Computed values

compound  symmetry  system  theory  remark  result
tetragonal In4P2BiSb  P-4m2, No. 115  -  PBEsol  -  B_0 50 GPa
tetragonal LaAgMg5  P4/mmm, No. 123  -  HSE06  -  cell volume per atom 25.8 A^3/atom
tetragonal V7Cr  I4/mmm, No. 139  -1.5% (001) biaxial strain  HSE06  -  DOS near E_F (about ±0.2 eV) 1.160 states/eV per atom; E(ε) − E(0) 5.458 meV atom⁻¹; average in-plane normal stress (+ tensile, − compressive) -4.050 GPa
TaRuBi  F-43m  on the lattice of TaRuSb  r2SCAN  -  calculated direct band gap 1.582 eV
orthorhombic AlGa4N3O3  Pmm2, No. 25  -  HSE06  -  calculated bandgap energy 3.59 eV
rhombohedral Ba2LaRuO6  R-3, No. 148  [11-20] axis strained uniaxially by +1%  PBEsol+DMFT  not the ground state  largest long-lived d-shell local moment in the paramagnetic state 2.393 μ_B; largest instantaneous d-shell magnetic moment 2.704 μ_B
LaZn4Ag2  I4/mmm  -  HSE06  -  calculated bandgap energy 0.00 eV
rhombohedral SrCaZrPbO6  R3, No. 146  [1-100] axis strained uniaxially by +0.8%  PBEsol  -  cell volume per atom 14.0 A^3/atom